Computed values

Calculations on the (0001) Ru surface (film 12.7 angstroms in thickness) with PBEsol yield a density of states within about 0.2 eV of the Fermi level of 0.969 states/eV per atom. Calculations on a neutral germanium vacancy (VGe) in GeSi3Sn2 (#156) (24-site supercell) with PBE yield a mean outward shift of the defect site's first shell of neighbours of -0.425 Å and a largest shift of a host atom of 0.446 Å.